orthorhombic HfVSi (Pnma) was studied in r2SCAN (remark: the magnetic order is undecided), where its magnetic moment per atom equals 0.00 μB per atom.

tetragonal Co2BeSi (P4/mmm) was studied in r2SCAN, where its E(lowest non-FM order) − E(FM) equals -12.1 meV per magnetic atom.

hexagonal AcTiGe3 (P63/mmc) was studied in r2SCAN, where its density ρ equals 7.62 g/cm^3, its energy relative to competing phases equals -38 meV/atom, its cohesive energy equals 4.70 eV/atom and its total density of states (TDOS) at E_F equals 0.26 per eV per atom.

Within r2SCAN+rVV10, cubic PdP4F12 (I-43m) is found to have a calculated smallest direct gap of 5.05 eV.

Within r2SCAN, trigonal ErCu3Se3 (P-31m) (remark: 4f levels left out) is found to have a calculated band gap E_g of 1.36 eV.

Within r2SCAN, tetragonal Mn2Co (I41/amd) (non-spin-polarized) is found to have a formation energy from the elements of 0.47 eV/atom.

Within an estimate of Ce³⁺'s light (r2SCAN+U ΔSCF and a learned potential's force constants, scaled to measurement), tetragonal BaCdCl4 (I41/a) is found to have an estimated E_em (Ce³⁺, 5d→4f) of 3.68 eV.

Within r2SCAN, AuTl5Bi2 (C2/c) is found to have a magnetic moment per atom of 0.00 μB per atom.

Within r2SCAN, rhombohedral MgZnTi2O6 (R3) is found to have a calculated band gap E_g of 3.69 eV.

Within an optimally tuned hybrid (PBE-based), NaBiTe2 (R-3m) is found to have an optimally tuned α_SR of 23.4 % and a mean-square spread of the Wannier orbital chosen for optimal tuning of 4.47 Å².

tetragonal YZrSb (I4/mmm) was studied in PBEsol, where its bulk elastic modulus equals 88 GPa.

Within a learned potential, on slabs that it relaxed and DFT didn't, monoclinic HfNi3Si2 (C2/m) is found to have an area-weighted surface energy of the Wulff shape (MLIP-relaxed slabs, no DFT relaxation) of 2.39 J m⁻², a surface area share of the dominant form in the equilibrium morphology (slabs relaxed by ML potential, not DFT) of 28 %, a Wulff shape flatness (MLIP-relaxed slabs, no DFT relaxation) of 1.04, an elongation of the equilibrium crystal shape from slabs relaxed with a machine-learned potential rather than DFT of 1 and an equilibrium morphology sphericity (slabs optimised by ML potential, not by DFT) of 0.96.